Computed values

H-terminated Si(100)-(2×1) (one H per dimer atom), surface Si atom (bonded to H and 2 Si, and to Ga of the adsorbate; 0.2 Å above the adsorbate-free surface's top heavy atom) beside reacted GaMe3 (split into C2H6Ga (on Si) and CH3 (on Si)), 0.85 nm⁻² coverage by r²SCAN on r²SCAN+rVV10 geometries (remark: other products may be lower) -> Bader charge of Si (ground state) 0.51 e, Bader charge of Si (with the core hole, counting its charge) -0.61 e
Mo self-diffusion along the Σ9 (221)[1-10] symmetric tilt grain boundary in bcc Mo by PBEsol (remark: the same calculation in r2SCAN missed its lab check) -> activation energy including any defect formation (along [1-10]) 0.57 eV, activation energy including any defect formation (along [11-4]) 2.07 eV, activation energy in the easiest direction minus the bulk's -3.66 eV
bare β-Si3N4(0001), surface N atom (bonded to 2 Si, and to In of the adsorbate; 0.2 Å below the adsorbate-free surface's top heavy atom) beside intact adsorbed InMe3, coverage 0.67 per nm² by HSE06 ΔSCF on r²SCAN+rVV10 geometries (remark: its lab check passed, but had no case like this; the surface is metastable, as it has a lower form; partly dissociated, with a bond stretched by over 18%; at best metastable, as a reacted form is lower) -> core-level N 1s binding energy (from the vacuum level of the adsorbate-free surface, calibrated to one measured line) 402.87 eV, core-level N 1s binding-energy shift (relative to the substrate's own line) 0.22 eV
α-beryllium oxide, Cl_{O} defect, defects of charge +1 at 1×10²⁰ cm⁻³, no scattering by free electrons or holes, mean over crystal directions by PBEsol (partly with r²SCAN force constants) + T-matrix and Boltzmann transport (remark: the same calculation in r2SCAN missed its lab check on dopants that give free carriers; the defect's scattering is probably a little low) -> lattice thermal conductivity at 300 K (free paths limited by boundaries to 20 nm) 44.5 W/(m K), lattice thermal conductivity at 300 K (free paths limited by boundaries to 100 nm) 96.5 W/(m K), lattice thermal conductivity at 300 K (free paths limited by boundaries to 1000 nm) 157 W/(m K)
amorphous InGaZnO4 of low density (5.53 g/cm³), Ga atom (neighbours O at 1.82, 1.82, 1.85 and 1.91 Å; nearest metal In at 2.99 Å; 2.52 Å from the defect) at interstitial H (charge +1; as a hydroxyl; nearest metals Zn at 2.4 Å, Ga at 2.5 Å, Ga at 2.5 Å, In at 2.6 Å and In at 3.0 Å) by HSE06 on r²SCAN geometries (remark: such values missed their lab check; a learned potential made the glass; the sign means little, as η is near 1) -> quadrupole coupling C_Q of ⁷¹Ga 20.1 MHz, field-gradient asymmetry η 0.89
[Ru(C6H6O7)(H2O)4]⁺(aq), octahedral, doublet, ligand bound by 1 alcohol O and 1 carboxyl O, protonated at carboxyl O ×2; ligand, in any protonation state: citrate by B3LYP-D4/C-PCM with no outer waters -> O-H bond length of the most positive H 0.972 Å, zero-point energy 615.2 kJ/mol, coordination number of Ru 6
Sc(OH)F(H2O)-OSc(OH)2(H2O) in water, before any attack on the bond shown by the dash, its lowest tautomer has a proton moved by B3LYP-D4/C-PCM -> Sc-O distance (bond to the leaving group) 2.064 Å
Si2H6 adsorbed on hydroxylated monoclinic HfO2(-111), with 2.3 terminal OH, 2.3 bridging OH and 2.3 H2O per nm², coverage 0.76 per nm², intact by ωB97M-V//r²SCAN+rVV10 (remark: not checked against measurements) -> adsorption energy (negative if bound) -0.56 eV
wurtzite GaN (P63mc), Sn on Ga's site next to a vacancy of N, net spin 1 μB at charge +1 and 0 μB at charge 0 by HISS (remark: this method missed its lab check) -> transition level above valence band (+1/0) 3.11 eV, transition level below conduction band (+1/0) 0.95 eV
C2H4/CoSi2(110) with mixed Co/Si termination by detailed balance with unit sticking on r²SCAN+rVV10//rev-vdW-DF2 (remark: the same calculation in rev-vdW-DF2 missed its lab check on binding energies) -> log10 of the desorption rate constant in s⁻¹ (200 °C) 0.6, log10 of the desorption rate constant in s⁻¹ (300 °C) 3.5, log10 of the desorption rate constant in s⁻¹ (400 °C) 5.4
hcp Ru(0001) / 7.2 O atoms per nm² / CsCl-type RuAl(110) junction, from bottom to top, 15:8 cell coincidence, strain no more than 2%, close-packed rows aligned by PBEsol (remark: the same calculation in r2SCAN missed its lab check; an idealized interface; the parted faces rebuild; a lower structure may exist) -> work of separation (at the weakest cut) 2.67 J/m²
isolated Pt adatom at a close-packed step edge of Cu(100) by transition-state theory on PBEsol with r²SCAN+rVV10's prefactor (remark: the same calculation in r2SCAN+rVV10 missed its lab check on barriers) -> rate per path of hopping on the terrace (25 °C) 1.2e-05 s⁻¹, rate per path of hopping on the terrace (100 °C) 0.035 s⁻¹, rate per path of hopping on the terrace (250 °C) 330 s⁻¹, rate per path of hopping on the terrace (400 °C) 53000 s⁻¹
the gas-phase dissociative ionization e⁻ + 1,4-C6H4(NH2)2 → C6H7N2⁺ (SMILES [NH]c1ccc(N)cc1) + H + 2 e⁻, parent molecule: 1,4-diaminobenzene by r²SCAN-D4//ωB97X-D3(BJ) -> thermochemical threshold energy at 0 K 10.24 eV
(Mg, Ta) co-doped layered hexagonal AlN with 25% Mg and 12.5% Ta on the cation sites, layers held flat, in-plane lattice fixed to that of wurtzite (0001) at +1% biaxial strain, one Al30Mg12Ta6N48 special quasirandom structure by HSE06 on r²SCAN+rVV10 geometries (remark: not checked against measurements) -> energy relative to the wurtzite film 165.3 meV per formula unit
Ru(0001), with a quarter layer of O in hcp hollows (2×2), surface Ru atom (bonded to H and 9 Ru, and to N and Si of the adsorbate; 1.1 Å below the adsorbate-free surface's top heavy atom; one of 2 alike) beside reacted trisilylamine (split into H4NSi3 (on O and Ru) and 5 × H (on Ru)), coverage 0.99 per nm² by PBEsol ΔSCF on r²SCAN+rVV10 geometries (remark: its lab check passed, but had no case like this; other products may be lower) -> core-level Ru 3d5/2 binding energy (from the Fermi level, calibrated to one measured line) 279.90 eV, core-level Ru 3d5/2 binding-energy shift (relative to the substrate's own line) -0.09 eV
vacant Ga site holding 2 added H near the interface between amorphous HfO2 and the amorphous InGa3Zn2O8 beneath it, in the amorphous InGa3Zn2O8, 3.0 Å away from interface 1 by r2SCAN (remark: one site in one model; the passivant doesn't stay bonded at the defect; this method missed its lab check) -> O-H bond length (charge state +2) 0.972 Å, harmonic O-H stretch wavenumber (charge state +2) 3632 cm-1, anharmonic O-H stretch wavenumber (charge state +2) 3440 cm-1, harmonic O-D stretch wavenumber (charge state +2) 2644 cm-1, anharmonic O-D stretch wavenumber (charge state +2) 2542 cm-1